Computed values

As measured, ZnS (F-43m) has a hole mass of 0.59 m_e (zincblende, 300 K). zinc-blende ZnS was studied in GLLB-SC, where its hole mass (harmonic mean over directions) equals 0.409 m_e.